{"compound": "single Cr atom adsorbed on Ir(100)", "method": "r²SCAN+rVV10", "remark": "this method missed its lab check on barriers; functionals disagree on its spin", "hopping diffusion barrier E_hop along the lowest-barrier direction [eV]": 0.774}
{"compound": "Si–C bond breaking by OH⁻ ions in aqueous solution for SiF₃–CH₂Cl, a cluster model of an unexposed or plasma-treated low-k dielectric film", "system": "3 additional explicit water molecules, 1 M etchant, associative mechanism", "method": "DLPNO-CCSD(T)/CBS//B3LYP-D4 plus ωB97M-V/SMD solvation", "remark": "this method missed its lab check; the change with temperature is unreliable", "decadic logarithm of the Eyring–Polanyi rate per bond in s⁻¹ at 80 °C with etchant at 1 mol dm⁻³": -7.2}
{"compound": "a single Mo adatom at an A step (with a square microfacet) of Pt(111)", "method": "DFT-PBEsol", "remark": "the same calculation in r2SCAN+rVV10 missed its lab check on barriers; the adatom is metastable, as it's lower once it enters or rearranges the surface; it may sink or react before it hops; a lower route may have been missed; functionals disagree on its spin", "step-descent barrier by exchange, from the upper step edge [eV]": 0.143}
{"compound": "Ta₂O₅ (amorphous, 4.7 surface OH per nm²)", "system": "C atom (in CH3Al; bonded to 3 H and Al) of the adsorbed product of the step O-H* + O-AlMe2* → (O)2AlMe* + CH4 (earlier: AlMe3 monomer binds at O-H and loses Me as CH4), at a coverage of 0.79/nm²", "method": "PBEsol ΔSCF on r²SCAN+rVV10 geometries", "remark": "not checked against measurements; one small patch, and a learned potential made the glass; the surface is metastable, as it has a lower form; the product may have lower forms", "C 1s core-level shift (CLS) referenced to C coordinated by 3 H and Al in the free AlMe3 molecule [eV]": -1.27}